Q: What does optB88-vdW give for a free-standing 2D crystal of ordered Hf<sub>0.5</sub>Zr<sub>0.5</sub>S<sub>2</sub> (+3% in-plane uniaxial strain perpendicular to the shortest lattice vector, other dimensions fixed)?
A: The ionization energy is 6.74 eV.

Q: What does LAK give for a sheet of SnPbSSe (remark: doubtful)?
A: The ionization energy is 3.82 eV.